DFT results

compound; symmetry; case; method; remark; result
anatase titanium(IV) oxide; -; Co replacing Ti, charge -2, spin 3/2, about C2 symmetry, nucleus: Ti with 6 O at 1.83 to 2.00 Å, 3.76 Å from the atom with the most spin, mean of 2 alike; PBEsol on HSE06 geometries; "not checked against measurements; another electronic state than HSE06's"; e²qQ/h of ⁴⁷Ti -22.8 MHz
tetragonal SrTiO3; I4/mcm; Cr on Ti's site, charge +1, spin 1/2, about C1 symmetry, nucleus: Ti with 6 O at 1.83 to 2.09 Å, 3.94 Å from the atom with the most spin; DFT-HSE06; "not checked against measurements; some of the distortion may be the host's own; the sign means little, as η is near 1"; "e²qQ/h of ⁴⁷Ti -3.18 MHz; quadrupole asymmetry parameter 0.93"
germanium (Ge); -; interstitial Ti, at the measured lattice, charge +1, spin 3/2, about Td symmetry, nucleus: Ti with 10 Ge at 2.57 to 2.88 Å, part of the defect and with the most spin; r²SCAN on HSE06 geometries; not checked against measurements; e²qQ/h of ⁴⁷Ti 0.00 MHz
hafnium zirconate (HfZrO4); Pc; interstitial H complexed with Ti replacing Hf, polar orthorhombic phase, Hf and Zr in alternate (001) planes, charge -3, spin 1, about C1 symmetry, nucleus: Ti with 7 O at 2.18 to 2.42 Å, part of the defect and with the most spin; PBEsol on HSE06 geometries; not checked against measurements; e²qQ/h of ⁴⁷Ti -23.9 MHz
HfSiO4; I41/amd; P on Si's site next to Ti on Hf's site, charge -3, spin 1, about C1 symmetry, nucleus: Ti with 7 O at 2.10 to 2.44 Å, part of the defect and with the most spin; DD-PBE0 on HSE06 geometries; not checked against measurements; e²qQ/h of ⁴⁷Ti 46.8 MHz
hafnium(IV) oxide (HfO2); Pca2_1; Ti replacing Hf, charge -2, spin 1, about C1 symmetry, nucleus: Ti with 7 O at 2.15 to 2.40 Å, part of the defect and with the most spin; r²SCAN on HSE06 geometries; "not checked against measurements; the electron may be partly the host's own"; e²qQ/h of ⁴⁷Ti -24.3 MHz